Simulation summary

Li$_2$MgCd$_2$Ga (space group Pmma, No. 51) | DFT (PBEsol) | net magnetic moment: 0.0 μB per atom
K2Ga2As2O7 (space group P-3m1) | r2SCAN+rVV10 | net magnetic moment: 0.0 μB per atom
AsPS$_4$ (space group C222$_1$, No. 20) | HSE06+D3 | net magnetic moment: 0.0 μB per atom
TaOIBr (space group C2/m) | r2SCAN+rVV10 | net magnetic moment: 0.0 μB per atom
YP$_5$O$_{14}$ (space group C2/c, No. 15) | r2SCAN meta-GGA | net magnetic moment: 0.0 μB per atom
SrMgSi (space group P4/nmm, No. 129) | DFT-LDA | net magnetic moment: 0.0 μB per atom
CoZrTa$_3$Se$_4$ (space group Pbam, No. 55) | r2SCAN meta-GGA | net magnetic moment: 0.0 μB per atom
PbBr2 (space group R-3m) | r2SCAN+rVV10 | net magnetic moment: 0.0 μB per atom
MgGa$_2$Br$_8$ (space group I$\bar{4}$m2, No. 119) | r2SCAN+rVV10 | net magnetic moment: 0.0 μB per atom
MgTiO(PO4)F (space group P212121) | DFT (PBEsol) | net magnetic moment: 0.0 μB per atom
Mg$_2$RuRh (space group Fm$\bar{3}$m, No. 225) | DFT (PBEsol) | net magnetic moment: 0.0 μB per atom
RbLiZnO$_2$ (space group I$\bar{4}$m2, No. 119) | r2SCAN meta-GGA | net magnetic moment: 0.0 μB per atom